Calculated properties

Crystal & Space group & System & Method & Remark & Result \\
\hline
dissociative electron attachment to gas-phase CHF2I yielding CHFI⁻ + F & - & - & r²SCAN-D4//ωB97X-D3(BJ) & not checked against measurements & thermodynamic energy threshold E_thr at 0 K 3.42 eV \\
Ge–H bond-breaking reaction between the HF2⁻ anion and the Ge model cluster GeH(GeH3)(OH)-H with water as solvent & - & 3 extra explicit H2O, [etchant] = 1 M, associative alternative to the lowest pathway found & ωB97M-V/C-PCM//B3LYP-D4 & this method missed its lab check; rough, as a constrained structure stands in for a saddle; ωB97M-V's barriers for Ge and SiGe are far above those from measured etch rates & Δ‡G at 25 °C (greatest increase from the reactants or any preceding local minimum) 119.5 kJ mol⁻¹ \\
amorphous phase of InGaZnO4 (3 K/ps quench) & - & Ga atom (neighbours O at 1.83, 1.84, 1.85 and 1.86 Å; nearest metal Zn at 2.90 Å), quenched, defect-free, sample ID 7 & HSE06 ΔSCF on r²SCAN geometries & not checked against measurements; a learned potential made the glass & XPS chemical shift ΔE_b of the Ga 2p level relative to its mean in the defect-free film -0.34 eV \\
rutile SnO2 & P42/mnm & Sn-site As, net charge +1 e & HSE & - & on-site force constant of As along the softest direction 24.3 eV/Å²; intermediate principal on-site spring constant k_mid of arsenic 26.7 eV/Å²; largest eigenvalue of the on-site force-constant matrix of As 35.5 eV/Å² \\
amorphous Ga-Zn oxide (Ga:Zn = 1:5) & - & O atom (bonded to 4 Zn; 3.39 Å from the defect) at interstitial H (charge -1; as a hydroxyl; nearest metals Zn at 2.4 Å, Zn at 2.4 Å, Zn at 2.6 Å, Zn at 2.6 Å and Zn at 2.7 Å) & r²SCAN & such values missed their lab check; a learned potential made the glass; metals trap two of the electrons, and in HSE06 such forms are almost never as stable as charge +1; includes a lasting rearrangement of the glass & C_Q(¹⁷O) 4.39 MHz; EFG tensor asymmetry 0.16 \\
AlBrI* → AlBr* + I* step on the Al-terminated γ-TiAl(110) slab & - & - & rev-vdW-DF2 & this method puts whole depositions too far uphill & reaction energy E_rxn, non-interacting separate adsorbates 0.18 eV \\
the reaction CH2CHCCHCHCHC* + O* → CHCHCCHCHCHC* + OH* on Rh(111) & - & - & harmonic transition-state theory on optB88-vdW//rev-vdW-DF2 & the same calculation in rev-vdW-DF2 missed its lab check on barriers & log10(k_f/s⁻¹) at 200 °C, per site at unit coverages -0.6; log10(k_f/s⁻¹) at 300 °C, per site at unit coverages 1.8; log10(k_f/s⁻¹) at 400 °C, per site at unit coverages 3.5; log10(k_rev/s⁻¹) at 300 °C, per site at unit coverages 3.2 \\
gaseous BCl(OMe)⁺ & - & singlet, cation of: chloro(methoxo)boron & ωB97X-D3(BJ) & - & ZPE correction 1.293 eV; lowest normal-mode frequency (harmonic) 46 1/cm; highest ν_harm 3242 1/cm \\
P42/nmc-phase ZrO2(100) slab between two Si-terminated CoSi2(001) contacts held at the same potential & - & 8 cation planes thick, clamped to the polar phase's lattice, pseudocubic indices, fourfold axis in the plane along the polar phase's long axis, fluorite-type CoSi2 strained to fit the film, abrupt single-domain model & RPBE on r²SCAN+rVV10 geometries & not checked against measurements; the film's middle turned polar & through-thickness electric field in the film (absolute value) 0.1 MV/cm \\
clean molybdenum (110) surface & - & ordered monolayer of the thiol C2H6S (R-SH → RS* + ½ H2, R = ethyl), surface density 4.77 molecules per nm², 1 in each cell & rev-vdW-DF2 & this kind of calculation missed its lab check & monolayer height, measured from the uncoated surface's highest atom to the molecules' highest atom with H omitted 3.9 Å \\
alpha-quartz SiO2 & P3221 & defect pair of Si-site As and Si-site P, charge -1, spin 1/2, about C1 symmetry, nucleus: Si with 4 O at 1.59 to 1.63 Å, 3.11 Å from the atom with the most spin & HSE & this charge is never the stable one; the isotropic part lacks core polarization & Fermi-contact hyperfine coupling a for silicon-29 -14.7 MHz; A_dip(²⁹Si) (A∥ = A_iso + 2A_dip) -1.31 MHz \\
Si-Si bond cleavage in SiH(SiH3)(OH)-SiH3 (a cluster model of silicon) by HF2⁻ in aqueous solution & - & 3 extra explicit H2O, [etchant] = 1 M, associative alternative to the lowest pathway found & r²SCAN-D4/SMD//B3LYP-D4 & this method missed its lab check & Δ‡G at 25 °C (greatest increase from the reactants or any preceding local minimum) 72.9 kJ mol⁻¹ \\
aqueous etch step in which water breaks the Si-H bond of SiGe (modeled as the cluster Si(GeH3)2F-H) & - & model with 3 extra explicit waters, reacting associatively in pure water & ωB97M-V/C-PCM//B3LYP-D4 & this method missed its lab check & ΔG of the reactant complex vs. separated reactants (25 °C) 18.7 kJ mol⁻¹; relative Gibbs energy of the intermediate adduct (25 °C, separated reactants taken as zero) 80.4 kJ mol⁻¹; ΔG_TS2 (Si-H breaking + H transfer, T = 25 °C, relative to the free reactants) 84.2 kJ mol⁻¹; Gibbs energy ΔG of the post-reactive complex relative to the reactants at infinite separation (25 °C) -64.4 kJ mol⁻¹ \\
amorphous In-Zn-O with In:Zn = 1:5 & - & O atom (bonded to 4 Zn at 1.93 to 2.00 Å) (the lower in coupling of 2 such), quenched, defect-free, sample ID 1 & LAK on r²SCAN geometries & such values missed their lab check; a learned potential made the glass & C_Q(¹⁷O) -2.26 MHz \\
SiHN(C(CH3)(NCH3))(CH3)* → Me-amd* + SiH* on the Ni/Si-terminated NiSi(111) surface & - & Me-amd: N,N'-dimethylacetamidinate & optB88-vdW//rev-vdW-DF2 & the same calculation in rev-vdW-DF2 missed its lab check; the surface itself rearranges; the saddle has no imaginary mode on a rigid slab & activation energy (E_a) relative to the adsorbed reactant state 0.27 eV \\
monoclinic (P21/c) HfO2 with Cr on 6.25% of the cation sites and compensating vacancies on 1.56% of the O sites & - & stress-free, one quasi-random Hf30Cr2O63 cell & GGA-PBEsol & - & mean static relative permittivity at constant strain 18.4; smallest principal component of the clamped static dielectric tensor 15.3; middle principal static relative permittivity at fixed strain 18.6; largest principal static ε_r at constant strain 21.2 \\
YAl3N4 & Cm & Y-site Mg, ordered structure, atoms exchanged with the bulk elements & rev-vdW-DF2 with HSE06 band edges & not checked against measurements & defect formation energy at mid-gap 0.80 eV; most stable charge state with the Fermi level at midgap -1 e \\
AlEt3 adsorbed on fluorinated monoclinic HfO2(001), with 7.6 bridging F per nm² & - & molecularly adsorbed at 0.95 per nm² & HSE06-D3//r²SCAN+rVV10 & not checked against measurements; one of several forms of this termination; counts from the monomer, though the vapour can be largely dimers; the surface is metastable, as it has a lower form & adsorption energy, negative when adsorption is favourable -2.16 eV \\
CH3N(CH2)CH2C(CH3)(O)O adsorbate on Cu(111) & - & - & rev-vdW-DF2 & - & d(C_ads–Cu_surf), shortest 2.21 Å; d(O_ads–Cu_surf), shortest 2.00 Å; d_max(C-N) within the adsorbate 1.45 Å; longest C-C bond length in the adsorbate 1.57 Å; adsorbate C–O bond length 1.41 Å \\
Ta4N3 & I4/mmm & vacancy-mediated migration of W, atomically ordered alloy, impurity substituting for tantalum and paired with a vacant tantalum site & r²SCAN & this method missed its lab check; a lower path may be missing & E_a for diffusion at constant c_v 4.00 eV \\
gaseous WOBr & - & name: bromooxotungsten & CCSD(T)//ωB97X-D3(BJ) & not checked against measurements; a ground state's spin is unsure & EA (adiabatic) 1.92 eV; vertical detachment energy (VDE) of the anion 1.99 eV \\
gas-phase dissociative electron attachment e⁻ + MoCp2Me2 → MoCp2Me⁻ + CH3 & - & - & ωB97M-V//ωB97X-D3(BJ) & not checked against measurements & thermodynamic energy threshold E_thr at 0 K 1.16 eV \\
Cl/Si(001)-(2×1) with ε∥ = +3.0% & - & reaction H2(g) + Cl* → H* + HCl(g) (exchange with a surface group; the two bonds swap partners) at a surface Si atom, 2.51 nm² slab cell & transition-state theory on ωB97M-V//r²SCAN+rVV10 & not checked against measurements & log10 of the gas-surface reaction rate in s⁻¹ per free site at a reactant gas pressure of 1 Torr and 400 °C -10.4; log10 of the gas-surface reaction rate in s⁻¹ per free site at a reactant gas pressure of 1 Torr and 600 °C -7.0; log10 of the gas-surface reaction rate in s⁻¹ per free site at a reactant gas pressure of 1 Torr and 800 °C -4.9; log10 of the gas-surface reaction rate in s⁻¹ per free site at a reactant gas pressure of 1 Torr and 1000 °C -3.4 \\
SiH4 surface species on a Mo3Si(110) slab with silicon termination & - & - & rev-vdW-DF2 & - & zero-point energy change on adsorption (ΔZPE) 0.05 eV; adsorbate net charge from Bader charge analysis -0.34 e; work-function difference between the surface with and without the adsorbate, one adsorbate per 1.35 nm² -0.01 eV; highest adsorbate normal-mode frequency (harmonic approximation) 2085 1/cm \\